DFT results

r2SCAN+rVV10 run on Br3NaSn (space group Cmc2_1), (010) in-plane biaxial strain of +1.5% finished: strain-induced change in total energy = 1.143 meV atom⁻¹, mean in-plane stress σ_∥ (positive = tensile) = 0.380 GPa
GGA-PBEsol run on Cs2CaMgAs2 (space group P-4m2) finished: min. optical phonon freq. at Γ (imag. as negative) = 51.73 cm⁻¹, average high-frequency dielectric constant = 6.876, average lattice thermal conductivity at 300 K = 1.201 W/m-K, phonon thermal conductivity perpendicular to the c-axis at 300 K = 1.492 W/m-K, lattice contribution to the c-axis thermal conductivity at 300 K = 0.621 W/m-K, directionally averaged lattice thermal conductivity at 300 K without isotope scattering = 1.211 W/m-K
r²SCAN run on AlAsSZn (space group R3m) finished: lattice constant a = 3.932 Å, cell parameter along the c axis = 19.07 Å, mass density = 3.890 g/cm^3, mean nearest-neighbour distance = 2.360 Å, d_min(Al–first shell) = 2.308 Å, maximum distance from Al to its first-shell neighbors = 2.412 Å
GGA-PBEsol run on Bi3In4Se (space group I-42m) finished: volume = 36.8 Å3/atom
PET-OMat-S (machine-learned potential) run on As2In5N2P (space group Cm) finished: formation energy = 0.00 eV atom⁻¹
PET-OMat-S (machine-learned potential) run on AgHg2InSSe3 (space group Cm) finished: volume = 29.0 Å3/atom
SevenNet-0 (machine-learned potential) run on Fe2BiSbO8 (space group Immm), +1.6% uniaxial strain along [100] finished: volume = 12.1 Å3/atom
optB86b-vdW run on V2MoIr (space group Fm-3m) finished: min. optical phonon freq. at Γ (imag. as negative) = 139.3 cm⁻¹
HSE06 run on N4NbRuTi2 (space group P3m1), cell parameters taken from NbMo2RuN4 finished: calculated VBM–CBM gap = 0.00 eV
SevenNet-l3i5 (machine-learned potential) run on As3In5O3 (space group Pmm2) finished: volume = 26.6 Å3/atom
r²SCAN run on CaCo2Si2 (space group I4/mmm), +3% axial strain along [110] at fixed cross-section finished: min. optical phonon freq. at Γ (imag. as negative) = 194.3 cm⁻¹
PET-OMAD-S (machine-learned potential) run on HgMgS2 (space group P3m1), +1.5% axial strain in the [1-100] direction finished: volume = 24.0 Å3/atom
r²SCAN run on IrMo2Pd5 (space group Amm2), shear strain of +1.12% between the [100] and [001] directions finished: density of electronic states g(E) within roughly 0.2 eV on either side of the Fermi level = 0.725 states/eV per atom, strain-induced change in total energy = 0.428 meV atom⁻¹, stress in shear = 0.833 GPa
PET-OMAD-S (machine-learned potential) run on Br3IIn2KNa (space group Pm) finished: Voigt–Reuss–Hill shear modulus = 6.36 GPa, Young's modulus (Voigt–Reuss–Hill average) = 16.98 GPa, highest phonon frequency at q = 0 for the cell used in the calculation = 140.2 cm⁻¹, ΔH_mix relative to KNaIn2I4 (P2/m) and KNaIn2Br4 (P2/m) = 0.922 meV atom⁻¹, polycrystalline Poisson's ratio ν (Hill average) = 0.334, longitudinal wave velocity of the polycrystalline aggregate = 2.530 km/s
r²SCAN run on BaCdGaPd (space group R3m) finished: volume = 26.5 Å3/atom
mBEEF run on Al2PtRh (space group Pmmm) finished: volume = 13.5 Å3/atom
HSE06+D3 run on AuPS2 (space group Cm), +2.4% axial strain in the [001] direction finished: lattice constant a = 11.56 Å, length of lattice vector b = 3.561 Å, cell parameter along the c axis = 4.415 Å, mass density = 5.447 g/cm^3, mean nearest-neighbour distance = 2.081 Å, d_min(S–first shell) = 1.924 Å
LDA run on BaSrW2O8 (space group I-4) finished: Voigt–Reuss–Hill shear modulus = 30.08 GPa, Young's modulus (Voigt–Reuss–Hill average) = 79.99 GPa, highest phonon frequency at q = 0 for the cell used in the calculation = 935.1 cm⁻¹, ΔH_mix relative to BaWO4 (I41/a) and SrWO4 (I41/a) = 9.840 meV atom⁻¹, polycrystalline Poisson's ratio ν (Hill average) = 0.330, longitudinal wave velocity of the polycrystalline aggregate = 4.199 km/s
GGA-PBEsol run on CaPbSO6 (space group P312) finished: formation energy = -1.44 eV atom⁻¹
PET-OMat-S (machine-learned potential) run on Cu3La2Pt (space group Pmm2) finished: volume = 21.3 Å3/atom
mBEEF run on GaGeScZn (space group Pmmm) finished: density of electronic states g(E) within roughly 0.2 eV on either side of the Fermi level = 0.394 states/eV per atom, average band velocity magnitude at E_F = 6.750 10⁵ m/s
B3PW91 run on BaMgO2 (space group P4/nmm) finished: calculated VBM–CBM gap = 4.51 eV
PET-MAD-S 1.6 (machine-learned potential) run on AlBAsSb (space group Pmm2), +1% biaxial strain in the (001) plane, other dimensions held finished: strain-induced change in total energy = 2.065 meV atom⁻¹, mean in-plane stress σ_∥ (positive = tensile) = 1.572 GPa
TM run on PbCd2SSe2 (space group P-3m1) finished: electron effective mass = 0.22 m0